Q: What does PBEsol give for Sc2GaAlO6 (space group R3)?
A: The directionally averaged hole effective mass (harmonic mean) is 1.868 m_0.

Task: estimate the r2SCAN result for sodium indium double tungstate (space group P2).
Answer: directionally averaged hole effective mass (harmonic mean) 2.540 m_0